First-principles data

WC gives Zn2CdNiO4 (Amm2, #38) a magnetization M of 0.26 Bohr magnetons per atom. PBEsol gives HfTiNbRuN4 (P2/m) an average of the 6 shortest interatomic distances from the Ru site of 2.210 angstrom.